PBEsol on rescaled r2SCAN geometries gives an unsupported 0.72-nm-thick nanosheet with (0001) faces, made of TaN in P-6m2 (thickness 5 atomic layers, two Ta-terminated surfaces, plus an ordered top-side H adlayer, areal density 6.7 at./nm²) (remark: not checked against measurements) an adsorption energy per H atom (against ½ H2, negative if bound, without zero-point energy) of -1.46 eV.
RPBE//r2SCAN+rVV10 predicts that the ligand transfer F* + SiCl4 → Cl* + SiFCl3, which hands Cl to a top In atom (originally bonded to 6 F; already with 2 Cl in place of as many F) on (01-12) InF3 (lateral cell area of 1.17 nm²) (remark: r2SCAN+rVV10 missed its lab check on barriers; a higher saddle may lie on the way; the saddle covers only a later part of the step) has an activation barrier (from the adsorbed state) of 1.52 eV, a transition-state energy (relative to the separated reactants) of 2.18 eV and an overall barrier (largest rise from any state to a later one, desorption included) of 2.18 eV.
r²SCAN gives SiC in P6_3mc (6H phase, sheared along [-12-10] on (10-10), remaining stresses zero) a strain normal to the plane (at 1.4% shear strain) of 0.0 %, a strain normal to the plane (at 3.5% shear strain) of 0.1 %, a strain normal to the plane (at 7% shear strain) of 0.4 %, a strain normal to the plane (at 10.5% shear strain) of 0.8 %, a strain normal to the plane (at 14% shear strain) of 1.4 % and a strain normal to the plane (at 17.5% shear strain) of 2.1 %.
PBEsol on rescaled r2SCAN geometries predicts that a freestanding [110]-oriented nanowire, 0.45 nm in diameter, of OsAl in Pm-3m (5 atoms per unit cell, composition Al3Os2, T = 300 K, transport along the wire axis) (remark: not checked against measurements; partly reconstructed from the ideal cut) has a ballistic conductance (Fermi level shifted by -0.2 eV) of 1.94 G₀, a ballistic conductance (Fermi level shifted by -0.1 eV) of 2.33 G₀, a ballistic conductance (Fermi level shifted by +0.1 eV) of 2.51 G₀ and a ballistic conductance (Fermi level shifted by +0.2 eV) of 2.39 G₀.
ωB97X-D3(BJ) predicts that the transition state of the gas-phase abstraction Cu(acac)2 + NH2 → Cu(CH3C(O)CHC(CH2)O)(acac) + NH3 (triplet path; acac: acetylacetonate) has a magnitude of the imaginary frequency of 1818 cm-1, a C-N distance (additional bond between the two reactants) of 2.56 Å, a C-N Mayer bond order (additional bond between the two reactants) of 0.13, a total Hirshfeld charge on the first reactant's atoms of 0.03 e and a net spin population on the first reactant's atoms of 1.44.
r2SCAN+rVV10 predicts that the band of the symmetric Sn-H stretch of SnH3 bonded to Si (one mode per cell) at the reacting site after the step SnH4(g) → SnH3* + H* (at an adatom and the nearest rest atom (bare Si and bare Si)) on clean Si(111)(2×2) with adatoms (lateral cell size 1.5 nm²) (remark: not checked against measurements; the product may have lower forms) has an infrared intensity (per cell, field normal to the surface) of 41 km/mol.
PBEsol ΔSCF on r2SCAN+rVV10 geometries predicts that a surface Ge atom (bonded to 3 Ge, and to S of the adsorbate; 0.7 Å below the adsorbate-free surface's top heavy atom) beside intact adsorbed MeSH on bare (100)-oriented germanium surface with asymmetric dimers in a primitive (2×2) pattern (surface concentration Γ = 0.78 nm⁻²) (remark: its lab check passed, but had no case like this; a 3p hole stands in for the 3d one) has a core-level Ge 3d5/2 binding energy (from the vacuum level of the adsorbate-free surface, calibrated to one measured line) of 34.10 eV and a core-level Ge 3d5/2 binding-energy shift (relative to the substrate's own line) of 0.28 eV.
transition-state theory on RPBE//r2SCAN+rVV10 gives the reaction O-La(C5H5)2* + H2O → O-La(C5H5)(OH)* + CpH (co-reactant's ligand exchange; following O-H* + LaCp3 → O-La(C5H5)2* + CpH; the grafted La is bonded to one O and two OH of the surface) on hydroxylated hexagonal-phase La2O3 (0001) (OH coverage = 10.0 nm⁻²) (1.20 nm² slab cell) (remark: r2SCAN+rVV10 missed its lab check on barriers; the barrier may be largely the molecule's release from another site; the reference surface relaxed to a lower form; the surface rearranged as it relaxed) a log10 of the rate of crossing the barrier in s⁻¹ (from the gas at 1 Torr, per free site, 200 °C) of -0.6, a log10 of the rate of crossing the barrier in s⁻¹ (from the gas at 1 Torr, per free site, 300 °C) of 0.0, a log10 of the rate of crossing the barrier in s⁻¹ (from the gas at 1 Torr, per free site, 400 °C) of 0.4, a log10 of the rate constant of crossing the barrier in s⁻¹ (from the adsorbed state, 100 °C) of 5.9, a log10 of the rate constant of crossing the barrier in s⁻¹ (from the adsorbed state, 200 °C) of 7.6 and a log10 of the rate constant of crossing the barrier in s⁻¹ (from the adsorbed state, 300 °C) of 8.6.
r2SCAN + Kubo-Greenwood on PBEsol geometries predicts that randomly distributed Mn_Ru substitutional defects in Ru in P6_3/mmc (12.0 for every 100 sites of the host lattice, starting from ferromagnetic order, stationary atoms, mean over transport directions) (remark: functionals differ widely on it; some moments ended antiparallel, which may not be the lowest order; this functional tends to overestimate metals' moments) has a residual resistivity of one spin channel alone (spin parallel to the starting moments) of 39 μΩ cm and a residual resistivity of one spin channel alone (spin antiparallel to the starting moments) of 82 μΩ cm.
HSE06 (partly with r2SCAN force constants) + T-matrix and Boltzmann transport predicts that the Pt(i) defect in ZB InP (N_defect = 1E+20 cm-3, zero defect charge) (remark: the same calculation in r2SCAN missed its lab check; from a small supercell, whose images affect the defect strongly; rough, as an atom is too loosely held to be harmonic) has a lattice thermal conductivity at 300 K (with only the defect's force-constant change, as if it had no mass) of 16.3 W/(m K).
PBEsol + Kubo-Greenwood gives the amorphous phase of Ni60Al15C25 (quenched from the melt, FM start, no thermal vibrations) (remark: this method missed its lab check on glasses; some light atoms bonded to each other; a learned potential made the glass) a residual resistivity of one spin channel alone (spin parallel to the starting moments) of 380 μΩ cm and a residual resistivity of one spin channel alone (spin antiparallel to the starting moments) of 380 μΩ cm.
r²SCAN gives InGaZnO4 (R3m) with Tl on 6.25% of the Zn sites (7.7×10²⁰ cm⁻³) (crystal with Ga and Zn in separate layers, periodic array of neutral dopants, at the undoped r2SCAN lattice, no spin-orbit coupling) (remark: the same calculation in HSE06 missed its lab check; the mass is rough, as the band is strongly mixed) an optical effective mass of the electrons of 0.436 m_e and a unscreened plasma energy of 1.56 eV.
r²SCAN gives As on Ga's site next to Sn on Ga's site in zinc-blende GaAs in F-43m (charge +1, atom: As with 3 As at 2.46 Å and 3 Ga at 3.09 Å, part of the defect) a Bader charge of As (ground state) of 0.09 e and a change in the Bader charge of As (from the perfect crystal) of 0.76 e.
DD-r2SCAN predicts that the Cu(Zn)–Sn(Zn) complex in wurtzite ZnO in P6_3mc (energetically preferred configuration in each charge state) (remark: not checked against measurements) has a relaxation volume (charge +2, Fermi level at the valence band top) of 11.6 Å³, a relaxation volume (charge +2, Fermi level at the conduction band bottom) of 16.5 Å³, a slope of the formation energy with tensile biaxial strain in the (001) plane (charge +2, Fermi level at the valence band top) of -148 meV/%, a slope of the formation energy with tensile strain under uniaxial stress along [100] (charge +2, Fermi level at the valence band top, minimum over orientations) of -47 meV/% and a slope of the formation energy with tensile strain under uniaxial stress along [100] (charge +2, Fermi level at the valence band top, maximum over orientations) of -29 meV/%.
r2SCAN+rVV10 gives a C atom (bonded to H and 2 C; one of 4 alike) of intact adsorbed MgCp2 on bare, unpassivated (-111) surface of the monoclinic polymorph of ZrO2 (surface concentration Γ = 0.75 nm⁻²) (remark: partly dissociated, with a bond stretched by over 18%) a bond length C-H of 1.08 Å, a shortest bond length C-C of 1.40 Å, a longest bond length C-C of 1.42 Å and a height above the adsorbate-free surface's top heavy atom of 1.7 Å.
r2SCAN+rVV10 predicts that a shorted capacitor of wurtzite Al0.67Sc0.33N (0001) between Pt(111) electrodes (8 cation planes thick, ordered alloy with zigzag chains of the rarer cation, fcc Pt strained to fit the film, abrupt single-domain model, polarized from bottom to top, with one N vacancy in the layer of cation plane 7 from the bottom, one per 55 Å², neutral cell, planes counted from the interface that the polarization points away from) (remark: not checked against measurements) has an out-of-plane polar cation-anion offset in cation plane 7 of 0.54 Å and an out-of-plane polar cation-anion offset in cation plane 8 of 0.64 Å.